DFT results

* boron diselenide (BSe2) (P21/c, #14): r²SCAN+rVV10 bulk modulus 16 GPa
* CoPuF6 (R-3, #148): r²SCAN+U magnetisation 0.095 T